First-principles data

We ran transition-state theory on r²SCAN+rVV10 (no better than guessing on published processes) on the initial uptake of MoCl5 after the inhibitor butanal (100 Pa; a full layer wherever it stays) on bare Mo(110) versus methylated amorphous SiO₂ (SiOCH model) with 2.8 Si-CH₃ per nm² and 1.4 OH per nm² (precursor gas at 10 Pa) (remark: this method missed its lab check on sticking probabilities; first steps on ideal surfaces, not a film's selectivity; one patch of a glass that a learned potential made; the limits are for a further step that takes 1 s or no time; the slab may have a lower form; this approach missed its lab check on selectivity; uptake on Mo(110) is rough) and found that its lower limit of log10 of the uptake rate on Mo(110) over that on SiOCH (400 °C) is 1.0, its lower limit of log10 of the uptake rate on Mo(110) over that on SiOCH (550 °C) is -1.6, its upper limit of log10 of the uptake rate on Mo(110) over that on SiOCH (400 °C) is 2.2 and its upper limit of log10 of the uptake rate on Mo(110) over that on SiOCH (550 °C) is 1.9.